[PBEsol on HSE06 geometries] alpha-quartz silica, nearest-neighbor B_Si–Cuᵢ pair, charge +1, spin 1/2, about C1 symmetry, nucleus: O with 1 B at 1.59 Å, 1 Si at 1.65 Å and 1 Cu at 1.84 Å, 1.84 Å from the atom with the most spin: isotropic ¹⁷O HFCC = -23.4 MHz, A_dip(¹⁷O) (A∥ = A_iso + 2A_dip) = -21.3 MHz, ¹⁷O NQCC = 6.15 MHz, Voronoi spin population of the atom = 0.123 electrons
[PBEsol on HSE06 geometries] c-indium oxide, V_In defect, charge +1, spin 1, on the In site with 6 O at a mean 2.19 Å, about C1 symmetry, nucleus: O with 3 In at 2.17 to 2.29 Å, with the most spin (remark: a lower, rearranged state exists; the state is in doubt): isotropic ¹⁷O HFCC = -9.92 MHz, A_dip(¹⁷O) (A∥ = A_iso + 2A_dip) = -38.7 MHz, ¹⁷O NQCC = -6.49 MHz, Voronoi spin population of the atom = 0.548 electrons
[hybrid DFT (HSE06)] α-Al2O3 (R-3c), Cl on O's site next to interstitial H, charge +1, spin 1/2, about C1 symmetry, nucleus: O with 4 Al at 1.84 to 1.98 Å and 1 H at 2.01 Å, 2.01 Å from the atom with the most spin (remark: this charge is never the stable one): isotropic ¹⁷O HFCC = -35.4 MHz, A_dip(¹⁷O) (A∥ = A_iso + 2A_dip) = -9.15 MHz, ¹⁷O NQCC = 2.09 MHz, nuclear quadrupole coupling asymmetry η = 0.50, Voronoi spin population of the atom = 0.049 electrons, s-projected spin magnetization within the atom's PAW sphere = 0.004 electrons
[hybrid DFT (HSE06)] A-lanthanum oxide, Hᵢ defect, charge 0, spin 1/2, about D3d symmetry, nucleus: O with 4 La at 2.35 to 2.44 Å and 1 H at 2.47 Å, 2.47 Å from the atom with the most spin, mean of 6 alike (remark: this charge is never the stable one): isotropic ¹⁷O HFCC = -11.8 MHz, A_dip(¹⁷O) (A∥ = A_iso + 2A_dip) = -9.56 MHz, ¹⁷O NQCC = -0.47 MHz, nuclear quadrupole coupling asymmetry η = 0.63, Voronoi spin population of the atom = 0.053 electrons, s-projected spin magnetization within the atom's PAW sphere = 0.002 electrons